Crystal; Symmetry; Functional; Net moment [μB/atom]
Lu2Tl3; Fdd2; DFT (r2SCAN); 0.00
Y₂HgO₂Cl₄; P2₁, monoclinic; DFT (r2SCAN); 0.00
BaTcCoAs2; I-4m2; DFT (PBEsol); 0.00
Mn3SeS2; P-62m; DFT (r2SCAN); 0.00